First-principles data

r²SCAN run on ZnO in P63mc, #186, 30° Shockley partial on (0001), Burgers vector 1/3⟨1-100⟩, line along ⟨11-20⟩, glide plane (0001), core structure: glide set, unreconstructed, dipole array with cores 15 Å apart (remark: not checked against measurements) finished: shortest Zn-O bond (at the O core) = 1.87 Å, longest Zn-O bond (at the O core) = 2.11 Å